ZrIr2Zn in Fm-3m, (110) surface, 6.6 Å film | r2SCAN meta-GGA | γ_surf 2.13 J m-2
Nb₈N in P4₂/mnm, no. 136, F_N center, 1 in 4 | r2SCAN meta-GGA | a-axis length 9.611 Å | unit-cell parameter c 3.278 Å | average distance from the impurity site to the 6 nearest atoms 2.303 Å | atomic volume change ΔΩ/Ω0 0.625 %
Nb₂Ta₂CN in P3m1, no. 156, (11-20) face, 7.8 Å film | r2SCAN+rVV10 | γ_surf 3.49 J m-2
Ru₂LaGeSi in I4mm, no. 107 | optPBE-vdW | N(E) within ~0.2 eV of EF 0.432 states/eV per atom